Simulation summary

formula & symmetry & theory & nearest neighbours (Fe–Cl) [Å] & nearest neighbours (Sr–Cl) [Å] & nearest neighbours (Tl–Cl) [Å] \\
\hline
Tl$_{2}$SrFeCl$_{6}$ & P2$_{1}$/c, #14 & r²SCAN+U+rVV10 & 2.47 & 2.84 & 3.15 \\